r²SCANh run on GeN4SnZn2 in I-4 finished: net magnetic moment μ = 0.00 μ_B/atom
r²SCAN run on Co2Fe14Ge5Ir5S8Sb16Sr8Ta19Zr2 in Imm2 finished: computed smallest direct band-gap energy Eg,dir = 0.34 eV
r²SCAN run on Ge3La5N in P6_3/mcm finished: heat of formation = -1.07 eV atom⁻¹
Boltzmann equation in the hybrid HSE06 run on CuPd3O4 (copper palladium oxide) in Pmna, temperature: 300 finished: HSE06 mean relative line width of the phonon modes at 300 K from the Peierls-Boltzmann equation = 0.40 %, κC/(κP + κC) at 300 K (phonon BTE, HSE06) = 0.42 %
r²SCAN run on Be2GeO4 in I-42m finished: compression modulus = 143 GPa
r²SCAN run on BrF2IO2Sn4 in Pmna finished: net magnetic moment μ = 0.00 μ_B/atom
r²SCAN run on CN2Re3W4 in P3m1 finished: crystal density = 18.19 g cm⁻³, E_compound − E_competing phases = 19 meV atom⁻¹, atomisation energy per atom = 7.39 eV atom⁻¹, DOS(EF) = 0.33 per eV per atom
r²SCAN run on LaAlS3 (lanthanum aluminum sulfide) in Pnma finished: crystal density = 4.34 g cm⁻³, E_compound − E_competing phases = 47 meV atom⁻¹, atomisation energy per atom = 5.15 eV atom⁻¹